First-principles data

Compound & System & Method & Remark & ¹⁷O quadrupolar coupling constant C_Q [MHz] \\
\hline
a-InGaZnO$_4$ (cooling rate 270 K/ps) & O atom (bonded to 2 Ga and 2 Zn at 1.99 to 2.19 Å), quenched structure 6, no defects & HSE06 on r²SCAN geometries & such values missed their lab check; a learned potential made the glass & 2.46 \\